First-principles data

TiSi2O6 (space group C2), +0.75% biaxial strain in the (001) plane
functional: r2SCAN
calculated band gap: 4.53 eV

LuMgAlC2 (space group P-4m2)
functional: PBE
electron effective mass: 0.28 m_e